When Br_Te in Ti5Te4 (I4/m) (1 of 12 replaced) is calculated with BEEF-vdW, the near-Fermi-level density of states (DOS, window half-width ≈ 0.4 eV) is 0.887 states/eV per atom. We ran r2SCAN meta-GGA on V5GaGe2 (C2/c) and found that its near-Fermi-level density of states (DOS, window half-width ≈ 0.4 eV) is 0.768 states/eV per atom. We ran DFT (PBEsol) on V_Sb^{0} in Ba2Mg4Sn3Sb (P-4m2) (40 atoms/cell) and found that its near-Fermi-level density of states (DOS, window half-width ≈ 0.4 eV) is 0.245 states/eV per atom. We ran DFT (PBEsol) on Zn substituting for Pt in PtNi2Cu5 (Pbam) (1 in 4) and found that its near-Fermi-level density of states (DOS, window half-width ≈ 0.4 eV) is 0.754 states/eV per atom. When V_Y^{0} (14-fold site) in Y4O (Pm-3m) (35 atoms/cell) is calculated with r2SCAN+SOC, the near-Fermi-level density of states (DOS, window half-width ≈ 0.4 eV) is 1.078 states/eV per atom. When V_Si^{0} (site 4 of 4) in TiNi3Si4 (Pmc2_1) (32 atoms/cell) is calculated with DFT (PBEsol), the near-Fermi-level density of states (DOS, window half-width ≈ 0.4 eV) is 0.458 states/eV per atom. When Ag_Cu in infinite-layer SrCuO2 (1 of 8 replaced) is calculated with DFT (PBEsol), the near-Fermi-level density of states (DOS, window half-width ≈ 0.4 eV) is 0.205 states/eV per atom. We ran v2-sregTM on Cu_Ir^{0} in IrCuO4 (I4_1md) (24 atoms/cell) and found that its near-Fermi-level density of states (DOS, window half-width ≈ 0.4 eV) is 0.664 states/eV per atom. We ran BEEF-vdW on In_Al (14-fold site) in ScTiNi4Al2 (P4/mmm) (1 of 8 replaced) and found that its near-Fermi-level density of states (DOS, window half-width ≈ 0.4 eV) is 0.681 states/eV per atom. We ran r2SCAN+SOC on Pd_Pb in lead dioxide (PbO2) (Pnma) (1 of 8 replaced) (remark: doubtful: the average over energy may be far from the value at the Fermi level itself, and can even change the other way) and found that its near-Fermi-level density of states (DOS, window half-width ≈ 0.4 eV) is 0.256 states/eV per atom. When Al_i^{0} in Ti2AlN (R3m) (28 atoms/cell) is calculated with HSE12 (remark: doubtful: the cell, or its vacuum, may be too small for this result), the near-Fermi-level density of states (DOS, window half-width ≈ 0.4 eV) is 0.251 states/eV per atom. When Sn_Ge (next to 6 Cu and 3 Rh) in CuRhGe (P-62m) (1 of 9 replaced) is calculated with rMS-RPBEl, the near-Fermi-level density of states (DOS, window half-width ≈ 0.4 eV) is 0.268 states/eV per atom. When I substituting for Te (6-fold site) in Sb8Te3 (C2/m) (1 in 9) is calculated with optB86b-vdW, the near-Fermi-level density of states (DOS, window half-width ≈ 0.4 eV) is 0.333 states/eV per atom. We ran AM05 on Cd_Au (6-fold site) in YPdAu4 (R3m) (6.25% Cd substitution) and found that its near-Fermi-level density of states (DOS, window half-width ≈ 0.4 eV) is 0.422 states/eV per atom. We ran r2SCAN meta-GGA on PtAgCu5Al (R3m) and found that its near-Fermi-level density of states (DOS, window half-width ≈ 0.4 eV) is 0.336 states/eV per atom. When TiNb2Co4Ag (C2/m) is calculated with DFT-LDA, the near-Fermi-level density of states (DOS, window half-width ≈ 0.4 eV) is 1.016 states/eV per atom, the spin polarisation of the electronic states near the Fermi level is 4.19 % and the max. atomic spin moment ms is 0.483 μ_B.